Calculated properties

* bare Cu(111), inhibitor layer of phenylphosphonic acid (bound by PhPO3H2 → PC6H6O3* + ½ H2), 1.48 nm² cell: rev-vdW-DF2//r2SCAN+rVV10 (remark: r2SCAN+rVV10 missed its lab check on layers' densities and losses) incremental reaction energy per molecule from 4 to 4.7 molecules per nm² -0.90 eV, incremental reaction energy per molecule from 4.7 to 5.4 molecules per nm² 1.74 eV